When trigonal Cd2BaP2 (space group #164) is calculated with r²SCAN+rVV10, the shear modulus is 36 GPa and the Young's modulus is 89 GPa.
When CaPdO3 (space group Pnma) is calculated with DFT (r2SCAN), the shear modulus is 77 GPa and the Young's modulus is 202 GPa.
When IrPtBe2 (space group Fm-3m) is calculated with DFT (r2SCAN), the shear modulus is 137 GPa and the Young's modulus is 349 GPa.
We ran DFT (r2SCAN) on tetragonal Al4Zn4CdMg3Na4S16 (space group #82) and found that its shear modulus is 19 GPa and its Young's modulus is 52 GPa.